Simulation summary

* reaction Rh(Me-amd)(CO)2* → Rh(CO)2* + Me-amd* on Rh(111), Me-amd: N,N'-dimethylacetamidinate: r2SCAN+rVV10//rev-vdW-DF2 (remark: the same calculation in rev-vdW-DF2 missed its lab check; a ligand is bound by another atom than usual; the slab's lower magnetic state isn't used) activation barrier from the adsorbed reactant 0.30 eV
* loss of one H atom from adsorbed HCOOH to the Ru(0001) surface, leaving HCOO* and H*, at a CH2CHCHCH2 precoverage of 2.0 per nm², lateral cell area: 1.02 nm²: optB88-vdW//rev-vdW-DF2 (remark: the same calculation in rev-vdW-DF2 missed its lab check on clean surfaces' barriers) activation barrier from the adsorbed reactant 0.12 eV, reverse activation barrier from the separately adsorbed products 1.10 eV, energy of the transition state less that on the clean surface, both relative to the gas -0.30 eV
* the reaction MoCp(CO)2(NO)* → Mo(cyclo[CCHCHCHCH])(CO)2(NO)* + H* on Mo(321) precovered with 10.8 H per nm², 1.67 nm² cell: optB88-vdW//rev-vdW-DF2 (remark: the same calculation in rev-vdW-DF2 missed its lab check on clean surfaces' barriers; an adsorbed state may be short-lived) activation barrier from the adsorbed reactant 1.74 eV
* the reaction Ni(CH2CHCH2)(Cp)* → Ni(CH2CHCH2)* + (Cp)* on Ni/Si-terminated NiSi(111) precovered with 2.6 N(CH3)2 per nm², 1.16 nm² cell: RPBE//rev-vdW-DF2 (remark: the layer rearranges into a higher form than its reference, and a lower one may exist; the barrier may be too high, as the path starts above the reactants' lowest state; the reactant is unbound in this method, so this means little) activation barrier from the adsorbed reactant 0.74 eV
* SiHCl3* dissociation to SiHCl2* + Cl* on the (111) face of Si-terminated CoSi2 carrying 1.8 PF3 per nm², lateral cell area: 1.12 nm²: RPBE//rev-vdW-DF2 (remark: the reactant is unbound in this method, so this means little) activation barrier from the adsorbed reactant 1.50 eV
* the reaction Al(N(CH3)2)Cl2* → AlCl2* + N(CH3)2* on Al/Ru-terminated RuAl(110): RPBE//rev-vdW-DF2 activation barrier from the adsorbed reactant 0.62 eV, energy of the transition state relative to the gas-phase reactant -0.47 eV
* Si3H8* dissociation to SiH3SiHSiH3* + H* on the (10-12) face of Si-terminated TaSi2 carrying 7.9 CH3 per nm², lateral cell area: 1.53 nm²: optB88-vdW//rev-vdW-DF2 (remark: the same calculation in rev-vdW-DF2 missed its lab check on clean surfaces' barriers; the surface itself rearranges; the layer rearranges into a lower form than its reference; an adsorbed state may be short-lived; it may split as it lands; the layer has a lower arrangement that the search missed; the saddle has no imaginary mode on a rigid slab; counts from the reactant's rearranged layer; the top may be too high, as its layer is in a higher form than the reactant's; the saddle is mainly another motion than the bond's breaking; further bonds break past the saddle) activation barrier from the adsorbed reactant 1.87 eV
* the reaction CF3CHO* → CF3CO* + H* on Ir(111) precovered with 2.9 I per nm², 1.03 nm² cell: r2SCAN+rVV10//rev-vdW-DF2 (remark: the same calculation in rev-vdW-DF2 missed its lab check on clean surfaces' barriers; only an estimate, as no saddle converged) activation barrier from the adsorbed reactant 0.04 eV, reverse activation barrier from the separately adsorbed products 0.62 eV
* Al(C2H5)F* → Al(C2H5)* + F* on the Al-terminated NiAl(100) surface: RPBE//rev-vdW-DF2 activation barrier from the adsorbed reactant 0.32 eV
* bond-breaking step CH2OH* → CH2* + OH* on the Mo/Si-terminated (110) slab of tetragonal MoSi2: optB88-vdW//rev-vdW-DF2 (remark: the same calculation in rev-vdW-DF2 missed its lab check) activation barrier from the adsorbed reactant 0.43 eV
* the reaction AlH(CH3)2* → AlH(CH3)* + CH3* on Al-terminated Ni2Al3(10-11): rev-vdW-DF2 (remark: this method missed its lab check) activation barrier from the adsorbed reactant 0.18 eV, energy of the transition state relative to the gas-phase reactant -1.64 eV
* decomposition of surface-bound CO2 to surface-bound CO and O on Si-terminated Mo3Si(110) bearing a CO precoverage of 3.0 per nm², lateral cell area: 1.35 nm²: r2SCAN+rVV10//rev-vdW-DF2 (remark: the same calculation in rev-vdW-DF2 missed its lab check on clean surfaces' barriers) activation barrier from the adsorbed reactant 0.57 eV, reverse activation barrier from the separately adsorbed products 1.62 eV, energy of the transition state less that on the clean surface, both relative to the gas 0.00 eV